Calculated properties

c-boron nitride, complex formed by N-site O and a vacant B site, spin-1/2 center with charge -1, near-Cs symmetry / r2SCAN on HSE06 geometries / net spin on all the B atoms -0.02 electrons / net spin on all the N atoms 1.02 electrons / net spin on all the O atoms 0.00 electrons
CH3CH2OH* → CH3CH2O* + H* on Rh(111) already carrying 3.0 × 10¹⁴ PF3/cm², A = 1.01 nm² / harmonic transition-state theory on optB88-vdW//rev-vdW-DF2 (remark: the same calculation in rev-vdW-DF2 missed its lab check on clean surfaces' barriers) / log10 of the forward rate constant in s⁻¹ (200 °C) 5.9 / log10 of the forward rate constant in s⁻¹ (300 °C) 7.2 / log10 of the forward rate constant in s⁻¹ (400 °C) 8.1 / log10 of the backward rate constant in s⁻¹ (300 °C, per site at unit coverages) 5.4
amorphous Al2O3 with 7.2 F per nm², Cl atom (bonded to Cl, and to Al of the surface) of intact adsorbed Cl2, coverage 0.90 per nm² / HSE06 ΔSCF on r2SCAN+rVV10 geometries (remark: not checked against measurements; one small patch, and a learned potential made the glass; the surface is metastable, as it has a lower form; less sure, as electrons probably drifted into a level that the hole pulls down) / core-level Cl 2p3/2 binding-energy shift (relative to Cl bonded to Cl in gaseous Cl2) 0.10 eV
amorphous Y2O3 network, reaction Y-O + H2 → Y-H + H-O of one molecule with one Y-O bond, at one 2.28 Å bond picked for a low product, with the attacked Y bonded to 6 O, and the leaving O to 4 Y at angles of 89°, 100° and 134° to the bond, with the molecule beside it, before it reacts / r2SCAN+rVV10 (remark: a learned potential made the glass) / distance from the attacked Y to the leaving O 2.29 Å / distance from the attacked Y to the molecule's attacking H 2.44 Å / distance from the molecule's attacking H to the transferred H 0.76 Å / distance from the leaving O to the transferred H 2.35 Å
H elimination from adsorbed SiH3Cl to adsorbed SiH2Cl on Si-terminated IrSi(011) (lattice axes b < a < c) carrying 19.1 Ir/nm², A = 1.57 nm² / optB88-vdW//rev-vdW-DF2 (remark: the same calculation in rev-vdW-DF2 missed its lab check on clean surfaces' barriers; it may split as it lands; the saddle is mainly another motion than the bond's breaking) / activation barrier from the adsorbed reactant 0.14 eV
trinickel silicide (Pm-3m, no. 221), Si-site Co / DFT-r2SCAN (remark: not checked against measurements) / solution energy (against bulk Co and bulk Si) 2.28 eV
Hf0.5Zr0.5O2 (Pca2₁) doped with Ce at 12.5% of the cation sublattice, epitaxially strained to the (001) plane of the polar phase at 0% biaxial strain, in its own lowest-energy orientation, single Hf14Zr14Ce4O64 SQS / HSE06 on r2SCAN+rVV10 geometries (remark: not checked against measurements) / calculated band gap (counting any defect levels) 3.88 eV
Rh(Me-amd)(CO)2(g) + Br(g) → Rh(CH3NC(CH2)NCH3)(CO)2(g) + HBr(g), Me-amd: N,N'-dimethylacetamidinate / ωB97X-D3(BJ) / reaction entropy at 298 K and 1 bar 21.6 J/(mol K) / zero-point contribution to the reaction enthalpy -19.6 kJ/mol
MoO2Cl2 adsorbed on bare anatase TiO2(001), coverage 0.78 per nm², intact / RPBE-D3//r2SCAN+rVV10 (remark: not checked against measurements; partly dissociated, with a bond stretched by over 18%; the real surface's reconstruction is left out; the surface is metastable, as it has a lower form; a bond of the surface opens) / adsorption energy (negative if bound) -2.67 eV
IrCl(CO)3 + CH3 → Ir(CO)3 + CH3Cl (abstraction, gas phase) / CCSD(T)//ωB97X-D3(BJ) (remark: the same calculation in ωB97M-V missed its lab check on transition metals' reaction enthalpies; strong spin-orbit coupling is left out) / reaction enthalpy at 298 K 45.0 kJ/mol
the reaction CH3NCH* + O* → CH3NC* + OH* on Ni(111) / RPBE//rev-vdW-DF2 / activation barrier from the separately adsorbed reactants 1.29 eV
TiN(100) clean surface, reaction MgCp2 → Mg(C5H5)* + C5H5* (dissociative adsorption), surface supercell of 1.16 nm² / r2SCAN+rVV10 (remark: this method missed its lab check on barriers; a higher saddle may lie on the way; a lower path may exist; a structure isn't fully relaxed; the saddle covers only a later part of the step; the saddle covers only part of the step; the saddle may be that of another motion) / reverse barrier 0.45 eV